MgZnO2 (Pmc21), Ag on Mg's site, an ordered alloy by r2SCAN => closest silver–oxygen distance, charge state +1 2.13 Å, displacement of Ag from the lattice site in charge state +1 0.10 Å, closest silver–oxygen distance, charge state 0 2.11 Å, displacement of Ag from the lattice site in charge state 0 0.30 Å, closest silver–oxygen distance, charge state -1 2.30 Å, displacement of Ag from the lattice site in charge state -1 0.23 Å